Simulation summary

compound, system, theory, remark, "N···N distance in the TS, breaking bond [Å]", "imaginary frequency of the transition state (magnitude, rigid slab) [cm^-1]", net atomic Bader charges summed over the adsorbate in the transition state [e], ΔE_ZPE‡ for the forward reaction [eV]
the reaction N2H4* → 2 NH2* on Ir(111) precovered with 7.8 NH per nm², 1.03 nm² cell, rev-vdW-DF2, "the barrier may be too high, as the path starts above the reactants' lowest state; the layer rearranges into a higher form than its reference, and a lower one may exist", 1.74, 449, 0.01, -0.09
(CH3)2NNH2* dissociation into N(CH3)2* and NH2* on W(110), -, rev-vdW-DF2, -, 1.83, 526, -0.21, -0.10
HfN(100) surface step NH2N(a) → NH2(a) + N(a) (Hf/N-terminated face), -, rev-vdW-DF2, the program warned about an electronic state, 1.92, 576, -1.30, -0.08
decomposition of surface-bound N2H4 to 2 surface-bound NH2 fragments on the Mo(321) facet, -, rev-vdW-DF2, -, 1.69, 537, -0.13, -0.09